compound & case & functional & remark & result \\
\hline
gaseous CS & name: carbon monosulfide & G0W0@ωB97X-D3(BJ)//ωB97X-D3(BJ) & - & binding energy of occupied level 1 (counted from the highest, with levels of like energy grouped) 11.7 eV; binding energy of occupied level 2 (counted from the highest, with levels of like energy grouped) 12.9 eV; binding energy of occupied level 3 (counted from the highest, with levels of like energy grouped) 17.7 eV \\
gaseous SiF2Br2 & name: dibromodifluorosilane & G0W0@ωB97X-D3(BJ)//ωB97X-D3(BJ) & - & binding energy of occupied level 1 (counted from the highest, with levels of like energy grouped) 11.5 eV; binding energy of occupied level 2 (counted from the highest, with levels of like energy grouped) 11.8 eV; binding energy of occupied level 3 (counted from the highest, with levels of like energy grouped) 12.2 eV; binding energy of occupied level 4 (counted from the highest, with levels of like energy grouped) 12.4 eV; binding energy of occupied level 5 (counted from the highest, with levels of like energy grouped) 13.5 eV; binding energy of occupied level 6 (counted from the highest, with levels of like energy grouped) 15.2 eV \\
gaseous Rh(CO)2 & name: dicarbonylrhodium & G0W0@ωB97X-D3(BJ)//ωB97X-D3(BJ) & not checked against measurements & binding energy of occupied level 1 (counted from the highest, with levels of like energy grouped) 8.0 eV; binding energy of occupied level 2 (counted from the highest, with levels of like energy grouped) 8.4 eV; binding energy of occupied level 3 (counted from the highest, with levels of like energy grouped) 9.0 eV; binding energy of occupied level 4 (counted from the highest, with levels of like energy grouped) 9.3 eV; binding energy of occupied level 5 (counted from the highest, with levels of like energy grouped) 9.8 eV; binding energy of occupied level 6 (counted from the highest, with levels of like energy grouped) 10.1 eV \\
gaseous B2Br4 & name: diboron tetrabromide & G0W0@ωB97X-D3(BJ)//ωB97X-D3(BJ) & - & binding energy of occupied level 1 (counted from the highest, with levels of like energy grouped) 10.2 eV; binding energy of occupied level 2 (counted from the highest, with levels of like energy grouped) 11.0 eV; binding energy of occupied level 3 (counted from the highest, with levels of like energy grouped) 11.3 eV; binding energy of occupied level 4 (counted from the highest, with levels of like energy grouped) 11.8 eV; binding energy of occupied level 5 (counted from the highest, with levels of like energy grouped) 12.3 eV; binding energy of occupied level 6 (counted from the highest, with levels of like energy grouped) 13.9 eV \\
gaseous Cu(nacnac)(PF3) & name: (N,N'-dimethyl-2,4-pentanediiminato)(trifluorophosphine)copper & G0W0@ωB97X-D3(BJ)//ωB97X-D3(BJ) & not checked against measurements & binding energy of occupied level 1 (counted from the highest, with levels of like energy grouped) 7.0 eV; binding energy of occupied level 2 (counted from the highest, with levels of like energy grouped) 8.1 eV; binding energy of occupied level 3 (counted from the highest, with levels of like energy grouped) 9.0 eV; binding energy of occupied level 4 (counted from the highest, with levels of like energy grouped) 9.2 eV; binding energy of occupied level 5 (counted from the highest, with levels of like energy grouped) 9.6 eV; binding energy of occupied level 6 (counted from the highest, with levels of like energy grouped) 10.0 eV \\